Calculated properties

tetragonal ScCo4Al8 [I4/mmm, #139], +0.8% biaxial strain parallel to (110) by GGA-PBEsol -> near-Fermi-level density of states (DOS, window half-width ≈ 0.4 eV) 0.650 states/eV per atom, strain energy E_s 1.526 meV atom⁻¹, average in-plane stress (σ_xx + σ_yy)/2 (tensile > 0) 2.292 GPa
HfMoCN [Pm] by LAK -> near-Fermi-level density of states (DOS, window half-width ≈ 0.4 eV) 0.323 states/eV per atom
hexagonal ScRe6Sn6 [P6/mmm, #191] by GGA-PBE -> near-Fermi-level density of states (DOS, window half-width ≈ 0.4 eV) 0.883 states/eV per atom
hexagonal NbSSe [P-6m2, #187], P-6m2 ordering, 30% unlike pairs by GGA-PBE (remark: doubtful) -> near-Fermi-level density of states (DOS, window half-width ≈ 0.4 eV) 0.696 states/eV per atom
trigonal ordered Hf0.2Ti0.8S0.6Se1.4 [P3m1, #156], +2.4% biaxial strain parallel to (0001) by PBE+D3(BJ) -> near-Fermi-level density of states (DOS, window half-width ≈ 0.4 eV) 0.268 states/eV per atom, strain energy E_s 9.018 meV atom⁻¹, average in-plane stress (σ_xx + σ_yy)/2 (tensile > 0) 3.177 GPa
orthorhombic W2Si [Ibam, #72] by r²SCAN -> near-Fermi-level density of states (DOS, window half-width ≈ 0.4 eV) 0.527 states/eV per atom
Si6C5Ge [P3m1] by r2SCAN+rVV10 (remark: doubtful) -> near-Fermi-level density of states (DOS, window half-width ≈ 0.4 eV) 0.136 states/eV per atom
cubic La3Pt3Sb4 [I-43d, #220] by revTPSS -> near-Fermi-level density of states (DOS, window half-width ≈ 0.4 eV) 0.788 states/eV per atom
ZrTa5C6 [P-3m1] by GGA-PBE -> near-Fermi-level density of states (DOS, window half-width ≈ 0.4 eV) 0.296 states/eV per atom
monoclinic Ni5S8 [C2/m, #12], +2% (001) biaxial strain, out-of-plane dimension fixed by GGA-PBEsol -> near-Fermi-level density of states (DOS, window half-width ≈ 0.4 eV) 0.585 states/eV per atom
monoclinic Ti4NiCu3Al4 [Pm, #6] by LDA -> near-Fermi-level density of states (DOS, window half-width ≈ 0.4 eV) 1.078 states/eV per atom, spin polarisation near the Fermi level 1.10 %, largest atomic spin magnetic moment 0.417 Bohr magnetons
Ta3WS7Se [P3m1] by PBE+D3(BJ) (remark: doubtful) -> near-Fermi-level density of states (DOS, window half-width ≈ 0.4 eV) 0.475 states/eV per atom
Mo3ReS8 [Imm2], +1.5% biaxial strain in the (010) plane, other dimensions held by PBE+D3(BJ) -> near-Fermi-level density of states (DOS, window half-width ≈ 0.4 eV) 0.258 states/eV per atom, strain energy E_s 5.018 meV atom⁻¹, average in-plane stress (σ_xx + σ_yy)/2 (tensile > 0) 3.224 GPa
tetragonal MnFeAs [P4/nmm, #129] by LAK -> near-Fermi-level density of states (DOS, window half-width ≈ 0.4 eV) 0.658 states/eV per atom, largest atomic spin magnetic moment 3.767 Bohr magnetons [expt.: ordered moment 3.6 μB (tetragonal, for Mn, 290 K)]
VRu2IrO8 [Imm2], at 10 GPa by AM05+U -> near-Fermi-level density of states (DOS, window half-width ≈ 0.4 eV) 0.482 states/eV per atom
Nb3W3C2N4 [Cm], +2.25% biaxial strain in the (001) plane, other dimensions held by optB88-vdW -> near-Fermi-level density of states (DOS, window half-width ≈ 0.4 eV) 0.189 states/eV per atom